First-principles data

With rev-vdW-DF2, we obtain for WV$_{2}$Se$_{4}$Te$_{2}$ [P3m1] (in the ferromagnetic phase) a calculated energy gap of 0.00 eV.

Calculations on MnNiZn$_{4}$Cd$_{2}$ [P4/mmm] with DFT-LDA yield a calculated energy gap of 0.00 eV.